{"compound": "In7GaSe8", "system": "neutral Ga-on-Se antisite (site 3 of 4) in a sheet, 32-atom cell, from the pure elements", "method": "r2SCAN+D3(BJ)", "remark": "doubtful: it includes the strain energy of another functional's geometry", "formation energy [eV]": 3.39}